## rhombohedral CsCrSe$_{2}$(11$\bar{2}$0) surface in #166, 3.9 Å thick layer
HSE06 hybrid DFT results
remark: doubtful: it includes the strain energy of another functional's geometry
γ$_{surf}$: 0.22 J/m2

## MgPb3S4 in R-3m, (10-10) surface, 5.8 Å film
DFT-LDA results
remark: doubtful: it includes the strain energy of another functional's geometry
γ$_{surf}$: 0.72 J/m2

## rhombohedral SrAu$_{3}$(11$\bar{2}$0) surface in #166, 9.3 Å thick layer
r2SCAN+SOC results
remark: doubtful: it includes the strain energy of another functional's geometry
γ$_{surf}$: 0.82 J/m2

## beta-AgGaO$_{2}$(100) surface, 13.6 Å thick layer
DFT (PBEsol) results
γ$_{surf}$: 0.85 J/m2

## monoclinic InSn$_{3}$Bi(001) surface in #11, 8.7 Å thick layer
DFT-LDA results
remark: doubtful: it includes the strain energy of another functional's geometry
γ$_{surf}$: 0.45 J/m2

## orthorhombic Hf$_{2}$N(010) surface in #58, 5.4 Å thick layer
r2SCAN meta-GGA results
γ$_{surf}$: 2.65 J/m2

## V2PtSi2 in P4/mbm, (100) surface, 12.4 Å film
DFT (PBEsol) results
γ$_{surf}$: 2.47 J/m2

## trigonal CdZn$_{2}$STe$_{2}$(11$\bar{2}$0) surface in #156, 6.4 Å thick layer
HSE06 hybrid DFT results
γ$_{surf}$: 0.32 J/m2

## orthorhombic PtAu(100) surface in #65, 5.6 Å thick layer
WC results
remark: doubtful: it includes the strain energy of another functional's geometry
γ$_{surf}$: 2.05 J/m2

## SrRu2Ge2 in Fddd, (001) surface, 9.7 Å film
rMS-RPBEl results
remark: doubtful: it includes the strain energy of another functional's geometry
γ$_{surf}$: 2.06 J/m2

## hexagonal SrCuP(11$\bar{2}$0) surface in #187, 10.1 Å thick layer
r2SCAN+SOC results
remark: doubtful: it includes the strain energy of another functional's geometry
γ$_{surf}$: 0.99 J/m2

## Ba2IrO4 in I4/mmm, (100) surface, 8.0 Å film
DFT (PBEsol) results
γ$_{surf}$: 0.91 J/m2

## MoIr3 in P63/mmc, (10-10) surface, 4.7 Å film
r2SCAN meta-GGA results
γ$_{surf}$: 2.98 J/m2

## tetragonal Mg$_{4}$SnSb(101) surface in #123, 3.9 Å thick layer
DFT-LDA results
remark: doubtful: it includes the strain energy of another functional's geometry
γ$_{surf}$: 0.55 J/m2

## tetragonal Zr$_{2}$N(110) surface in #141, 7.9 Å thick layer
r2SCAN+rVV10 results
γ$_{surf}$: 2.65 J/m2

## orthorhombic Si$_{4}$C$_{3}$Ge(010) surface in #31, 11.5 Å thick layer
r2SCAN+D3(BJ) results
γ$_{surf}$: 1.53 J/m2

## orthorhombic Ta$_{6}$Mo$_{5}$Co(001) surface in #71, 13.5 Å thick layer
r2SCAN meta-GGA results
γ$_{surf}$: 3.03 J/m2

## orthorhombic Nb$_{3}$MoRu(010) surface in #63, 16.1 Å thick layer
DFT (PBEsol) results
γ$_{surf}$: 3.09 J/m2

## Bi in P63/mmc, (10-10) surface, 9.3 Å film
GAM results
γ$_{surf}$: 0.19 J/m2
measured: Bi (phase not stated): mean surface energy 0.55 J/m² (523 K, approximate value)

## hexagonal Sc$_{3}$Cu$_{4}$Si$_{2}$(10$\bar{1}$0) surface in #189, 5.5 Å thick layer
vdW-DF2 results
remark: doubtful: it includes the strain energy of another functional's geometry
γ$_{surf}$: 1.43 J/m2

## orthorhombic SrPb$_{2}$F$_{6}$(001) surface in #71, 12.4 Å thick layer
HSE06 hybrid DFT results
γ$_{surf}$: 0.26 J/m2

## EuAl2Ge2 in P-3m1, (11-20) surface, 4.2 Å film
HSE06 hybrid DFT results
remark: doubtful: it includes the strain energy of another functional's geometry
γ$_{surf}$: 0.85 J/m2

## tetragonal Fe$_{3}$AlSi$_{2}$(110) surface in #123, 7.8 Å thick layer
MACE-MPA-0 (machine-learned potential) results
γ$_{surf}$: 1.82 J/m2

## BaRuCoO5 in C2/c, (010) surface, 9.3 Å film
DFT (PBEsol) results
remark: doubtful
γ$_{surf}$: 1.57 J/m2

## orthorhombic Ti$_{2}$TaAl$_{3}$(010) surface in #65, 5.9 Å thick layer
r2SCAN+SOC results
γ$_{surf}$: 1.78 J/m2

## orthorhombic PdAg$_{5}$(100) surface in #65, 8.1 Å thick layer
EAM (force field) results
γ$_{surf}$: 1.06 J/m2

## tetragonal MgNi$_{4}$As$_{2}$(001) surface in #136, 3.7 Å thick layer
DFT (PBEsol) results
γ$_{surf}$: 1.53 J/m2

## tetragonal ordered Ta$_{0.125}$Nb$_{0.875}$(100) surface in #139, 11.6 Å thick layer
WC results
remark: doubtful: it includes the strain energy of another functional's geometry
γ$_{surf}$: 2.44 J/m2

## trigonal Zr$_{2}$Ni$_{4}$ZnAl(10$\bar{1}$0) surface in #164, 10.5 Å thick layer
r2SCAN meta-GGA results
γ$_{surf}$: 2.45 J/m2

## monoclinic FeCo$_{4}$Ni$_{8}$(100) surface in #12, 11.6 Å thick layer
HSE06 hybrid DFT results
remark: doubtful: it includes the strain energy of another functional's geometry
γ$_{surf}$: 2.05 J/m2

## WCo in R-3m, (10-10) surface, 6.2 Å film
HSE06 hybrid DFT results
remark: doubtful: it includes the strain energy of another functional's geometry
γ$_{surf}$: 3.01 J/m2

## tetragonal BeCdO$_{2}$(110) surface in #122, 6.5 Å thick layer
r2SCAN+rVV10 results
remark: doubtful: it includes the strain energy of another functional's geometry
γ$_{surf}$: 1.28 J/m2